(0001) face of beta-Si3N4 carrying 6.0 NH2 and 6.0 NH groups per square nanometer, etch step (*N)2(*NH)Si(CH3) + H2O(g) → (*N)2(*NH)Si(OH) + CH4(g) (H2O replacing CH3), 1.50 nm² cell; r2SCAN+rVV10 (remark: the saddle may be that of another motion); Si-O distance at the transition state (a bond that the reaction forms): 3.36 Å; C-H distance at the transition state (a bond that the reaction forms): 1.10 Å; scissile O–H bond length in the transition structure: 2.26 angstrom; scissile Si–C bond length in the transition structure: 4.19 angstrom